DFT results

According to PBEsol, BiAg2NaBr6 (R3) has a volume of 29.1 Å³ per atom. According to PBEsol, PbB2Se4 (I422) (remark: without LO-TO splitting) has a highest-frequency Γ mode without LO–TO splitting of 697 cm⁻¹. At the GW (G0W0 from r²SCAN) level, Mo3S2Se3Te (Cm) shows a theoretical minimum direct band gap of 1.618 eV. According to r²SCAN, HfBaP2O8 (C2/m) (-1.5% uniaxial strain along [001]) has a static relative permittivity of 11.8. According to PBEsol, Be4CdTe5 (I-4m2) has a bulk modulus of 56 GPa. According to PBEsol, ScAl2Si (I4/mmm) has a bulk modulus of 97 GPa. At the PBEsol level, Ru6WNbSi4 (I4/mmm) (+1% uniaxial strain along [001], other dimensions held) shows a D(E) averaged from about 0.4 eV below to about 0.4 eV above E_F of 0.526 states/eV per atom, an energy relative to the unstrained structure of 1.886 meV per atom and a tension-positive uniaxial stress of 4.203 GPa. According to vdW-DF-C09, Ba4Au (Pm-3m) (remark: without LO-TO splitting) has a highest-frequency Γ mode without LO–TO splitting of 134 cm⁻¹. At the r²SCAN level, AlWB4 (P6/mmm) shows a volume of 8.6 Å³ per atom. According to BEEF-vdW, Mo2TaTi (F-43m) has a lowest zone-center optical phonon frequency (negative if imaginary) of 160.5 cm⁻¹. At the HSE06 level, ordered Mg0.5Zn0.5S (I-42d) (at 2 GPa) shows a theoretical VBM–CBM gap of 4.07 eV. At the HSE06 level, Al8NiNb2 (P4/mmm) shows a D(E) averaged from about 0.4 eV below to about 0.4 eV above E_F of 0.399 states/eV per atom, a G_Hill of 74.23 GPa, a Hill-averaged Young's modulus of 187.0 GPa, an elastic modulus C11 of 223.1 GPa, an elastic modulus C12 of 70.46 GPa and an elastic modulus C13 of 94.16 GPa. According to r²SCAN, Sr2LaFeRu2O9 (P-3m1) (remark: doubtful: the cell and its end members may not have kept one structure) has a ΔH_mix relative to Sr2LaFe3O9 (P-3m1) and Sr2LaRu3O9 (P-3m1) of -54.56 meV per atom. According to r²SCAN+rVV10, tritin tetroxide (P21/c) (+2% uniaxial strain along [001]) has a lattice parameter along the a axis of 8.110 Å, a lattice constant b of 4.782 Å, a unit-cell parameter c of 5.863 Å, a calculated density of 6.153 g/cc, an average nearest-neighbour interatomic distance of 2.071 Å and a distance from oxygen to the closest atom in its first coordination shell of 2.070 Å. At the HSE06 level, SnGe4SiN8 (R3m) shows a theoretical VBM–CBM gap of 2.83 eV. According to r²SCAN, AlAsS4 (I-4) has a volume of 24.1 Å³ per atom.